{"formula": "hydroxylated (-111) surface of monoclinic ZrO2, with 4.5 bridging OH groups per nm²", "case": "reaction O-H* + HfCl4 → O-HfCl3* + HCl at a full inhibitor layer of aniline (bound by aniline + OH* → C6H6N* + H2O; 2.3 per nm²), slab cell with a surface area of 1.33 nm²", "xc": "HSE06-D3(BJ)//r²SCAN+rVV10", "remark": "not checked against measurements; an unconfirmed saddle", "transition-state energy relative to the separated reactants [eV]": -2.01, "shift of the transition-state energy by the inhibitor, inhibited less uninhibited surface, each at its best site [eV]": 0.79}
{"formula": "H-terminated Si0.5Ge0.5(100)-(2×1) surface with one H per dimer atom", "case": "etch step (*Ge)(*Si)SiF2 + HF(g) → (*Si)SiF3 + *GeH (HF breaking the Si-Ge back bond; once the site has reacted with 1 HF), initial bond lengths of one Si at the site: Si–F 1.60 and 1.60 Å, Si–Si 2.35 Å, Si–Ge 2.38 Å, 1.22 nm² surface cell", "xc": "rev-vdW-DF2//r²SCAN+rVV10", "remark": "r2SCAN+rVV10 missed its lab check on barriers; one random arrangement of the alloy", "intrinsic barrier from the adsorbed state [eV]": 1.32, "transition-state energy relative to the separated reactants [eV]": 1.17, "activation barrier in the reverse direction [eV]": 2.07, "largest cumulative energy rise between any state and a later one on the reaction pathway [eV]": 1.32}
{"formula": "electron-impact ion-pair formation from gas-phase IrCl(NH2) yielding IrCl⁺ and NH2⁻", "xc": "PBE0-D3(BJ)//ωB97X-D3(BJ)", "remark": "not checked against measurements; a ground state's spin is unsure", "thermochemical threshold E_th(0 K) [eV]": 11.89}
{"formula": "β-Si3N4(0001) (6.0 NH2/nm², 6.0 NH/nm²)", "case": "Si atom (in Cl4Si2; bonded to 3 Cl and Si, and to N of the surface) of the adsorbed product of the step N-H* + N-Si(SiCl3)Cl2* → (N)2Si(SiCl3)Cl* + HCl (earlier: Si2Cl6 binds at N-H and loses Cl as HCl; SiCl3 = trichlorosilyl), surface concentration Γ = 0.67 nm⁻²", "xc": "r²SCAN on r²SCAN+rVV10 geometries", "remark": "the product may have lower forms", "ground-state q_Bader(Si) [e]": 2.21, "QTAIM charge of Si in the presence of the core hole, including the hole's charge [e]": 1.28, "Bader electrons gained by the adsorbate upon core-hole creation (overestimates the charge transfer)": 0.36}
{"formula": "gaseous (SiCl3)2O", "case": "name: hexachlorodisiloxane", "xc": "ωB97X-D3(BJ)", "zero-point vibrational energy [eV]": 0.471}
{"formula": "SiCl3* → SiCl2* + Cl* on the Si-terminated (10-11) surface of hexagonal MoSi2", "xc": "RPBE//rev-vdW-DF2", "remark": "not checked against measurements", "surface reaction energy ΔE, each adsorbate in its own cell [eV]": -0.55}
{"formula": "AlN(0001), with NH2 on three in four of the top Al atoms and NH3 on the rest", "case": "reaction N-H* + Hf(OtBu)4 → N-Hf(OtBu)3* + tBuOH (Hf(OtBu)4 = tetrakis(tert-butoxo)hafnium), 1.00 nm² cell", "xc": "optB88-vdW//r²SCAN+rVV10", "remark": "not checked against measurements; the polar slab has an unscreened field", "reaction energy from the separated reactants to the adsorbed products [eV]": -0.34, "energy of the separated products relative to the separated reactants [eV]": 0.07, "overall energy change from isolated reactants to isolated products (with annealing of the surface) [eV]": -1.35, "E_des of the gaseous product [eV]": 0.41}
{"formula": "amorphous mixed oxide of indium, gallium and zinc in the atomic proportions 1:1:2", "case": "O atom (bonded to 1 In and 3 Zn; to 1 In, 1 Ga and 2 Zn without the defect; 2.63 Å from the defect) at an O vacancy holding one H (charge -1; as H on metal; the missing O was bonded to 1 In, 1 Ga and 2 Zn; nearest metals Zn at 2.0 Å, Ga at 2.0 Å, In at 2.1 Å, Zn at 2.3 Å and Zn at 3.4 Å)", "xc": "r2SCAN meta-GGA", "remark": "such values missed their lab check; a learned potential made the glass; it may ionize in a larger cell; metals trap two of the electrons, and in HSE06 such forms are almost never as stable as charge +1", "NQCC C_Q for ¹⁷O [MHz]": -1.59, "asymmetry parameter η of the electric field gradient tensor": 0.59}
{"formula": "AlN (wurtzite), Y content 16.7% of cation sites", "case": "stress-free, one Al40Y8N48 SQS, homogeneous ferroelectric reversal along the path through the layered-hexagonal nonpolar reference", "xc": "r2SCAN meta-GGA", "remark": "not checked against measurements", "polarization reversal barrier [meV per formula unit]": 245.9, "end-point energy difference of the switching path (final minus initial) at fixed dopant arrangement [meV per formula unit]": 5.0}
{"formula": "polar orthorhombic Hf0.5Zr0.5O2 (space group Pca2₁)", "case": "uniform cation-plane-crossing switching path through Pbcm (oxygen crosses), (111) film, ε_biax = -2%, one quasirandom Hf16Zr16O64 cell", "xc": "DFT-LDA", "remark": "not checked against measurements; the band's highest image may be no saddle", "polarization reversal barrier [meV per formula unit]": 126.3}
{"formula": "cubic Y2O3", "sg": "Ia-3", "case": "B on O's site", "xc": "r2SCAN meta-GGA", "shortest B–O bond length, q = +2 [Å]": 1.40, "boron displacement from the lattice site in the +2 charge state [Å]": 2.33, "shortest B–Y bond length, q = -2 [Å]": 2.29, "boron displacement from the lattice site in the -2 charge state [Å]": 0.32, "shortest B–Y bond length, q = -3 [Å]": 2.28, "boron displacement from the lattice site in the -3 charge state [Å]": 0.41}
{"formula": "YNi2Ge2", "sg": "I4/mmm", "case": "(101) top surface, current along [010], single crystal with fully diffuse surfaces", "xc": "r²SCAN + a Boltzmann size-effect model", "remark": "not checked against measurements; its bulk resistivity comes from a calculation that missed its lab check", "resistivity of a 5 nm wide square wire at 295 K [μΩ·cm]": 58.1, "resistivity of a 10 nm wide square wire at 295 K [μΩ·cm]": 43.7, "resistivity of a 20 nm wide square wire at 295 K [μΩ·cm]": 36.2}
{"formula": "reaction Al(CH3CH(CH2)CH3)2(Cp)* → Al(CH3CH(CH2)CH3)(Cp)* + CH3CH(CH2)CH3* on Al-terminated RuAl(100)", "xc": "optB88-vdW//rev-vdW-DF2", "remark": "this method puts whole depositions too far uphill", "surface reaction energy ΔE, each adsorbate in its own cell [eV]": 0.01}
{"formula": "bare Rh(111)", "case": "intact adsorbed O3, coverage 1.01 per nm²", "xc": "r²SCAN on r²SCAN+rVV10 geometries", "remark": "at best metastable, as a reacted form is lower", "work function of the adsorbate-covered surface [eV]": 5.60}
{"formula": "bare Cu(111) slab", "case": "reaction Ru(tmm)(CO)3 → Ru(tmm)(CO)2* + CO* (Ru(tmm)(CO)3 = tricarbonyl(trimethylenemethane)ruthenium) at a full inhibitor layer of CF3COOH (bound by CF3COOH → C2O2F3* + ½ H2; 6.1 per nm²), lateral cell area 1.48 nm², under 10 Pa of gas", "xc": "transition-state theory on rev-vdW-DF2//r²SCAN+rVV10", "remark": "not checked against measurements; a surface atom is drawn up, over an unknown barrier; an unconfirmed saddle; with estimated vibrations", "decadic logarithm of the rate coefficient in s⁻¹ for reaction out of the adsorbed state at 250 °C": -6.1}
{"formula": "low-density amorphous InGaZnO4 (5.53 g/cm³)", "case": "In atom (neighbours O at 2.05, 2.05, 2.09, 2.13 and 2.46 Å; nearest metal In at 3.28 Å; 4.41 Å from the defect) at interstitial H (charge 0; as H on metal; nearest metals Zn at 1.8 Å, In at 2.2 Å, In at 3.0 Å, Zn at 3.1 Å and Zn at 3.3 Å)", "xc": "LAK on r²SCAN geometries", "remark": "a learned potential made the glass; the structure isn't a minimum in HSE06; the isotropic part lacks core polarization; this form is never the stable one in HSE06", "isotropic hyperfine constant A_iso of ¹¹⁵In [MHz]": -78.1, "¹¹⁵In A-tensor principal value (smallest by absolute value) [MHz]": -72.5, "middle eigenvalue of the In-115 hyperfine matrix (ordered by magnitude) [MHz]": -80.1, "principal ¹¹⁵In hyperfine coupling constant of greatest magnitude [MHz]": -81.7}